DFT results

Task: estimate the optB88-vdW//r2SCAN+rVV10 result for the reaction O-H* + HfCp(NMe2)3 → O-Hf(C5H5)(NMe2)2* + HNMe2 (HfCp(NMe2)3 = (cyclopentadienyl)tris(dimethylamido)hafnium) at a full inhibitor layer of 1,2,4-triazole (bound by triazole + OH* → C2H2N3* + H2O; 4.2 per nm²), less one molecule per cell, on amorphous HfO<sub>2</sub> surface with an OH density of 6.7 nm⁻² (surface cell area 1.19 nm²) (remark: not checked against measurements; a surface atom is drawn up, over an unknown barrier; from a constrained structure, not a true saddle; one patch of a glass that a learned potential made; the top may be a constrained point on the way into the layer).
Answer: E<sub>TS</sub> relative to the separated reactants 0.02 eV and shift of the transition-state energy by the inhibitor, inhibited less uninhibited surface, each at its best site 1.76 eV

Q: What does r2SCAN+rVV10 give for the reaction Ru(EtCp)2 → C14H17Ru* + H* (by C-H scission, with the H going to the surface's O; Ru(EtCp)2 = bis(ethylcyclopentadienyl)ruthenium) at a full inhibitor layer of (dimethylamino)trimethylsilane (bound by SiMe3(NMe2) → SiC3H9* + C2H6N*; 1.1 per nm²) on Ru(0001) surface covered by a quarter monolayer of oxygen on hcp sites in a (2×2) pattern (surface cell area 1.76 nm²) (remark: not checked against measurements; from a constrained structure, not a true saddle; the inhibitors move aside, over an unknown barrier)?
A: The E<sub>TS</sub> relative to the separated reactants is 1.19 eV, the transition-state energy relative to the adsorbed state is 2.19 eV and the shift of the transition-state energy by the inhibitor, inhibited less uninhibited surface, each at its best site is 2.00 eV.